* Si(100)-(2×1), with one OH and one H on each dimer, and every OH on the same side of the row, surface Si atom (bonded to H and 2 Si, and to Cl of the adsorbate; 1.5 Å below the adsorbate-free surface's top heavy atom) beside reacted Cl2 (split into 2 × Cl (on Si)), coverage 0.85 per nm²: r2SCAN on r2SCAN+rVV10 geometries (remark: other products may be lower) initial-state Bader charge of Si (no core hole) 1.20 e, Si Bader charge (core-hole state, incl. hole charge) 0.20 e